Simulation summary

Q: What does ωB97X-D3(BJ) give for gaseous TeI⁻ (singlet, anion of: tellurium monoiodide)?
A: The distance between Te and I is 2.713 Å.

Q: What does ωB97X-D3(BJ) give for gaseous TeI3⁺ (singlet, cation of: tellurium triiodide)?
A: The distance between the central Te atom and a coordinating I atom is 2.608 Å, the minimum bond angle θ(I–Te–I) is 100 deg and the widest angle at tellurium between two Te–I bonds is 101 deg.